Formula; Space group; System; Functional; Remark; Result
Mg2CdAu3Zn2; Immm; -; r2SCAN; -; mean atomic volume 17 Å³/atom
Mo2TiS5Se; Cm; -; rVV10; -; "mean density of states in a window of roughly ±0.2 eV centred on EF 0.319 states/eV per atom; isotropic shear modulus μ (Hill approximation) 28.10 GPa; Young's modulus E in the Hill approximation 70.34 GPa; polycrystalline Poisson's ratio ν (Hill average) 0.252"
orthorhombic V6MoRh; #65; -; HISS; -; mean density of states in a window of roughly ±0.2 eV centred on EF 0.549 states/eV per atom
monoclinic K2PBr5; #5; -; MACE-MPA-0 (machine-learned potential); without LO-TO splitting; maximum zone-center phonon frequency (no LO-TO splitting) 327 cm⁻¹
orthorhombic Cu4TiTe2S2; #42; -; PBEsol; doubtful; static dielectric constant κ 13
Sn2Pb2S2TeSe; Pm; +1.2% uniaxial strain along [100]; LDA; -; mean atomic volume 27 Å³/atom
SiSSe; C2/m; -1.5% biaxial strain in the (001) plane; HSE06+D3; -; "computed min. direct gap 3.764 eV; strain energy Es 2.664 meV per atom; mean in-plane stress (negative in compression) -0.976 GPa"
orthorhombic TiAuAl; #71; -; PBEsol; -; mean atomic volume 16 Å³/atom
monoclinic Pb2SnZnSe4; #6; -; r2SCAN; -; heat of formation -0.5 eV/atom
BaPd2Cu3; P6/mmm; -; LDA; -; mean density of states in a window of roughly ±0.2 eV centred on EF 0.297 states/eV per atom
La4N3; Pm-3m; -; PET-MAD-S 1.6 (machine-learned potential); -; heat of formation -1.4 eV/atom
triclinic Bi2In2S3O3; #1; -; MACE-MPA-0 (machine-learned potential); -; heat of formation -0.9 eV/atom